Simulation summary

## fluorinated monoclinic HfO2(001), with 7.6 bridging F per nm², recoil ejection of HfF from the surface, kick along the outward normal to the group HfF as a whole with ligands that it shared with its neighbours, which has 4 Hf-O, 1 Hf-F and 1 F-Hf bonds to the surface and whose Hf lies 1.13 Å below the highest atom, 1.06 nm² cell at 0 K, one trajectory after a recoil of 14.26 eV, the departing fragment being the kicked atoms with any ligands that hung on them, less any that have broken away
r2SCAN molecular dynamics results
remark: may be off, as the trajectory didn't conserve energy well
magnetic moment within the departing fragment's atomic spheres at 15.18 fs: 0.00 μB
magnetic moment within the departing fragment's atomic spheres at 31.57 fs: 0.00 μB
magnetic moment within the departing fragment's atomic spheres at 49.51 fs: 0.00 μB
magnetic moment within the departing fragment's atomic spheres at 69.26 fs: 0.00 μB
magnetic moment within the departing fragment's atomic spheres at 98.45 fs: 0.00 μB
magnetic moment within the departing fragment's atomic spheres at 137.65 fs: 0.00 μB